Computed values

A nitrogen-on-oxygen substitution (N_O) in ferroelectric NbLiO₃ (R3c, rhombohedral) was studied in r2SCAN, where its nearest-neighbor N-O distance (charge state +5) equals 1.27 Å, its off-centre displacement of the N atom at charge +5 equals 1.43 Å, its nearest-neighbor N-O distance (charge state +4) equals 1.35 Å and its off-centre displacement of the N atom at charge +4 equals 1.51 Å.
A surface Ru atom (bonded to O and 9 Ru, and to Ru of the adsorbate; 1.1 Å below the adsorbate-free surface's top heavy atom; one of 3 alike) beside the adsorbed product of the step Ru(EtCp)2 → Ru(EtCp)* + EtCp* on Ru(0001), with a quarter layer of O in hcp hollows (2×2) (coverage 0.99 per nm²) was studied in r2SCAN ΔSCF on r2SCAN+rVV10 geometries (remark: its lab check passed, but had no case like this; the product may have lower forms), where its Ru 3d5/2 binding energy (referenced to the Fermi level, calibrated to one measured line) equals 280.17 eV, its Ru 3d5/2 CLS relative to the substrate component equals 0.17 eV, its Ru 3d5/2 initial-state shift vs. the substrate line equals 0.20 eV and its relaxation contribution to the Ru 3d5/2 chemical shift with respect to the substrate peak equals -0.03 eV.
Within DD-r2SCAN, the vacancy–silicon complex (V_O–Si_Hf) in ZrHfO₄ (Pc, monoclinic) (an ordered alloy, in its lowest form at each charge) (remark: the supercell may bias an open shell's anisotropy; not checked against measurements) is found to have a strain derivative of the defect formation energy, dE_f/dε, for biaxial tension in the (001) plane, q = -1, EF at the VBM of -55 meV/% and a ∂E_form/∂ε for [100] uniaxial loading with free lateral relaxation, tensile strain positive, charge -1, Fermi energy at the VBM of 19 meV/%.
MoCl5 adsorbed on a full inhibitor layer of benzotriazole (bound by benzotriazole → C6H4N3* + ½ H2; 5.0 per nm²) on bare TiN(100) (1.78 nm² cell) was studied in r2SCAN+rVV10 (remark: not checked against measurements; its electronic state is in doubt; the adsorbed precursor is ionized, so this holds only at about one per cell), where its molecular adsorption energy (negative if bound) equals -1.25 eV.